DFT results

* Ca₂I₃Sn [R-3m, No. 166]: r2SCAN+rVV10 elastic shear modulus 10 GPa, Young's modulus of elasticity 24 GPa
* HfRu₂Te₆ [Pnnm, No. 58]: r2SCAN+rVV10 E_form -0.45 eV per atom
* Ca₄P₂Te [I-42d, No. 122]: r²SCAN net magnetization 0.00 μ_B/atom
* Mg₃NiSb [Pbam, No. 55]: r2SCAN+rVV10 E_form -0.27 eV per atom
* ordered Sr₀.₆Ca₀.₄O [P4/nmm, No. 129]: r²SCAN calculated band gap 3.67 eV
* Co₃Fe [P4/mmm, No. 123]: r²SCAN E_form -0.10 eV per atom
* CsSe₃V₃ [P2₁/m, No. 11]: r2SCAN+rVV10 (remark: the magnetic order is undecided) net magnetization 0.00 μ_B/atom
* CaNi3Se4 [P-6m2]: r²SCAN E_form -0.78 eV per atom
* (010)-oriented As₂CuGaSe₂ surface [Cm, No. 8]: r²SCAN ionization potential (IP) 4.94 eV
* BiCoGeO5 [P21/c]: r2SCAN+U+rVV10 net magnetization 0.50 μ_B/atom
* As₅Cr₃EuTi [R3m, No. 160]: r²SCAN largest local moment 6.72 μ_B, μ_0M_s 0.27 T, unsigned degree of spin polarisation at E_F 62 %, energy by which FM order is favored over the best competing order -31.7 meV per magnetic atom
* Au₅BO₄ [P1, No. 1]: r²SCAN E_form -0.62 eV per atom
* Ga₂MnP₄Zn₂ [Cm, No. 8]: r2SCAN+rVV10 net magnetization 0.19 μ_B/atom
* Zr9Ni9Al2Si7 [P-6m2]: r²SCAN elastic shear modulus 81 GPa, Young's modulus of elasticity 208 GPa
* F₂Na₁₅O₁₈ReSn₄ [P-1, No. 2]: HSE calculated smallest direct gap 3.90 eV, calculated SOC-corrected band gap 3.76 eV
* vanadium digermanide [P6₂22, No. 180]: r²SCAN net magnetization 0.14 μ_B/atom
* zirconium orthosilicate [I4₁/amd, No. 141]: r²SCAN bulk modulus B 226 GPa [experiment: bulk modulus = 227 GPa (zircon, single crystal, 298 K, assumed K' of 6.5; data considered anomalous, high-pressure X-ray diffraction)]
* RuSnSi2As5 [Pca21]: r2SCAN+rVV10 E_form -0.11 eV per atom
* MoN₅NbZr [P2₁/c, No. 14]: r²SCAN E_form -0.99 eV per atom
* Cu₄Si₃ [I4/mmm, No. 139]: r²SCAN net magnetization 0.00 μ_B/atom
* Li₃Mn₂N₆YZr₂ [Cm, No. 8]: r²SCAN maximum altermagnetic spin splitting 0.24 eV, average altermagnetic (AM) splitting of opposite-spin bands 0.063 eV, stabilization energy of the best altermagnetic state over the best non-altermagnetic state 18.1 meV per magnetic atom
* FeNi₂V₅ [P-4m2, No. 115]: r²SCAN volume 12.3 Å3/atom
* NiNbF8 [P1]: r2SCAN+U+rVV10 (remark: the magnetic order is undecided) largest local moment 1.68 μ_B, μ_0M_s 0.09 T, energy by which FM order is favored over the best competing order 0.0 meV per magnetic atom
* (10-1)-oriented Nd₂O₆TiV surface [C2/c, No. 15]: r²SCAN γ_surf 1.28 J m-2
* LaAu3Zn5 [Pnma]: r²SCAN calculated band gap 0.00 eV
* CaNiSc₂ [P4/nmm, No. 129]: r²SCAN density 3.07 g/cm³, E_hull (compound itself excluded from the hull) 90 meV/atom, E_coh 3.86 eV per atom, Fermi-level density of states 0.77 per eV per atom
* Br₆GeHgMo [P-1, No. 2]: r2SCAN+rVV10 largest local moment 1.92 μ_B, μ_0M_s 0.00 T, energy by which FM order is favored over the best competing order -128 meV per magnetic atom
* Hf₂NiO₆Sr [P2₁/m, No. 11]: r2SCAN+U net magnetization 0.00 μ_B/atom
* (110)-oriented CrSn₈Ti₃ surface [C2, No. 5]: r²SCAN γ_surf 0.85 J m-2
* HfO₆W₂ [P2₁/c, No. 14]: PET-MAD, harmonic, on a structure that the potential relaxed and DFT didn't minimum optical mode frequency at Γ from a machine-learning force field (MLFF, imaginary modes negative) 32 cm-1, maximum phonon frequency at Γ from a machine-learned interatomic potential (no NAC) 777 cm-1, lowest cell-doubling zone-boundary phonon frequency (MLIP, imaginary modes shown as negative) 15 cm-1, most negative phonon frequency (MLIP, 0 if no imaginary modes) 0 cm-1, MLIP maximum phonon frequency 789 cm-1, MLIP-predicted mean phonon wavenumber 366 cm-1
* Sc7Si3 [P312]: r²SCAN E_form -0.61 eV per atom
* Ba₂Sb₂Te₅ [Pnma, No. 62]: r²SCAN density 5.80 g/cm³, E_hull (compound itself excluded from the hull) 29 meV/atom, E_coh 3.26 eV per atom